Simulation summary

With r2SCAN, we obtain for Ce<sub>3</sub>CuSi<sub>2</sub> [No. 62] a calculated density of 6.70 g/cm³, an energy above the convex hull of competing phases of 25 meV per atom, a cohesive energy per atom of 4.76 eV atom⁻¹ and a N(E<sub>F</sub>) of 1.07 per eV per atom.